amorphous indium-gallium oxide (1:1 In:Ga), O atom (bonded to 2 In and 1 Ga; 3.74 Å from the defect) at interstitial H (charge -1; as a hydroxyl; nearest metals Ga at 2.5 Å, In at 2.7 Å, Ga at 2.8 Å, In at 3.1 Å and Ga at 3.3 Å) by LAK on r²SCAN geometries (remark: such values missed their lab check; a learned potential made the glass; it may ionize in a larger cell; metals trap two of the electrons, and in HSE06 such forms are almost never as stable as charge +1; includes a lasting rearrangement of the glass) => ¹⁷O quadrupole coupling C_Q (eQV_zz/h) 5.01 MHz
an O vacancy in amorphous Ga-Zn oxide (Ga:Zn = 1:1), 162-atom sample no. 1 by HSE06 + transition-state theory with r²SCAN prefactors (remark: a learned potential made the glass; not checked against measurements) => log₁₀ Dq (cm² s⁻¹), q = +2, at 100 °C -26.6, log₁₀ Dq (cm² s⁻¹), q = +2, at 200 °C -21.1, log₁₀ Dq (cm² s⁻¹), q = +2, at 300 °C -17.5, log₁₀ Dq (cm² s⁻¹), q = +2, at 400 °C -14.9
gas-phase dissociative ionization e⁻ + GeCl(NMe2) → GeCl + NMe2⁺ + 2 e⁻ by r²SCAN-D4//ωB97X-D3(BJ) (remark: not checked against measurements; a ground state's spin is unsure; the ion is taken intact, though it has a lower isomer) => thermochemical onset at 0 K 11.78 eV
RuF(CO)2⁻ + CO⁺ ion-pair channel of gas-phase RuF(CO)3 under electron impact by B2GP-PLYP-D3(BJ)//ωB97X-D3(BJ) (remark: not checked against measurements) => thermochemical onset at 0 K 12.13 eV
a-HfO2/a-SiO2 stack, Hf atom (bonded to 6 O at 1.94 to 2.27 Å; 3.5 Å from the defect's centre; 1.2 Å into the amorphous HfO2 from the interface) at interstitial H (charge +1; 4.6 Å into the amorphous HfO2 from the interface) in a stack by PBEsol ΔSCF on HSE06 geometries (remark: atoms' shifts narrowly missed their lab check; one small model of the interface; the frozen core made Hf's shifts 21% too large in test molecules) => change in the same atom's Hf 4f binding energy on introducing the defect 0.25 eV, initial-state Hf 4f binding energy shift relative to the same atom in the defect-free structure 0.24 eV, ΔEB^final(Hf 4f), screening term only, vs. the same atom without the defect 0.01 eV
(0001) face of alpha-quartz SiO2 bearing 9.7 geminal silanols per square nanometer, etch step (*O)SiF3 + HBr(g) → *OH + SiBrF3(g) (HBr breaking the last Si-O back bond; once the site has reacted with 1 HF), 1.44 nm² surface cell by HSE06-D3(BJ)//r²SCAN+rVV10 with a ωB97M-V cluster correction (remark: r2SCAN+rVV10 missed its lab check on barriers) => barrier height ΔE‡ above the adsorbed pre-reaction complex 1.63 eV, barrier height relative to the separated reactants 1.38 eV, activation energy of the reverse reaction starting from the adsorbed products 1.39 eV, overall energy barrier (largest increase from any state to a subsequent one, including desorption) 1.63 eV
V_O–2H complex near the interface of a-Al2O3 on a-InGaZnO4, 1.2 Å into the a-Al2O3 from interface 1 by DFT-r2SCAN (remark: one site in one model; the passivant doesn't stay bonded at the defect; this method missed its lab check) => length of the O-H bond, charge +4 0.988 Å, harmonic ν(O-H) at charge state +4 3276 cm-1, anharmonic ν̃(O–H) stretch, charge state +4 2987 cm-1, harmonic O–D stretching frequency, charge state +4 2385 cm-1, ν_anh(O-D), charge +4 2233 cm-1
gaseous SeH(SiH3), name: hydrido(silyl)selenium by ωB97M-V//ωB97X-D3(BJ) (remark: not checked against measurements; the ion is at best metastable) => adiabatic electron affinity Eea -0.29 eV, VDE (anion) 1.31 eV